Simulation summary

Formula & Case & Functional & Remark & ΔE(9→top), negative when favorable [eV] & E_seg, 9th → 2nd layer (negative if favorable) [eV] & Segregation energy to the 3rd atomic layer from the 9th, between the dimer rows (negative = energetically favored) [eV] & Layer-9-to-layer-3 segregation energy, beneath-dimer-row position, negative values favour segregation [eV] & Segregation energy from layer 9 to layer 4 (between dimer rows), negative if favorable [eV] & E_seg, 9th → 4th layer, under a dimer row (negative if favorable) [eV] \\
\hline
H-covered Ge(001)-2×1 & neutral Pb atom on Ge's site, periodic surface cell, 1.28 nm² & HSE06-D3(BJ)//r2SCAN+rVV10 & r2SCAN+rVV10 missed its lab check & 0.02 & -0.13 & -0.25 & 0.14 & -0.17 & 0.17 \\
clean Si(001)-2x1 with its in-plane lattice constant changed by +1.5% & neutral Ga atom on Si's site, periodic surface cell, 2.44 nm² & RPBE//r2SCAN+rVV10 & r2SCAN+rVV10 missed its lab check; a bare dimer is flat rather than buckled in some state; may include the trapping of the dopant's carrier; on this stretched face a flat dimer may be lower & -1.15 & -0.58 & -0.21 & -0.54 & -0.23 & -0.07 \\